Within PBE, the (001) La2Tl surface in I4/mmm is found to have a surface energy of 0.8 J/m². H|Si2|F with 10×10¹² holes per cm² was studied in Quantum ESPRESSO (PBE, charged gate), where its gate voltage equals -0.872 V and its capacitance-equivalent thickness equals 1.75 nm.